Calculated properties

Calculations on C at the asymmetric 35.4° grain boundary (1 -4 1)/(-11 -4 5) (Σ27) in bcc Mo (lowest arrangement found, 1.58 solute atoms per nm²) with GGA-PBEsol (remark: not checked against measurements; the solute changed the boundary's structure) yield a segregation energy from its most stable site in bulk Mo (negative if bound) (mean per solute atom) of -2.84 eV.